Na2BeGeSe4 (I-4), neutral Na vacancy (site 2 of 2), 32-atom cell, from the pure elements / r²SCAN / formation enthalpy: 3.33 eV
MgLaIrGe₂ (I-4m2, No. 119) / GGA-PBEsol / elastic stiffness constant C33: 189.7 GPa / elastic stiffness constant C44: 72.81 GPa / ν (Hill average): 0.271 / polycrystalline longitudinal sound velocity: 4.680 km s⁻¹ / transverse elastic wave velocity in the polycrystal: 2.623 km s⁻¹ / Debye temperature (elastic): 324.5 K
NaCrSe₂ (R3m, No. 160), (11-20) face, 9.3 Å thick film / PBEsol+U / work function: 4.52 eV
β-SeO₂, substitutional Fe impurity at the Se site (site 1 of 2), 12.5% Fe doping / r²SCAN+rVV10 / mean dopant-site bond length (CN = 3): 1.899 Å / change in average atomic volume: -1.152 %